| Compound | Symmetry | System | Functional | Remark | Result |
|---|---|---|---|---|---|
| Pr2ThS5 | Pnma | - | DFT (r2SCAN) | without LO-TO splitting | highest Γ-point phonon frequency 335 cm^-1 |
| NiAsO3 | P1 | - | r2SCAN+U | without LO-TO splitting | highest Γ-point phonon frequency 863 cm^-1 |
| Bi2GeS4 | Pnma | - | r2SCAN+rVV10 and r2SCAN | - | valence-band Fröhlich constant 1.34; binding energy of the hole polaron 38 meV; polaron-renormalised hole mass 1.3 m_e; average LO phonon energy 28 meV |
| Ca3CoScO6 | R-3c | at 300 K | r2SCAN+U | - | median group velocity vg of the heat carriers in the direction of maximum thermal conductivity 3.4 km/s; median phonon scattering time for heat-carrying modes in the direction of best heat conduction 4.1 ps |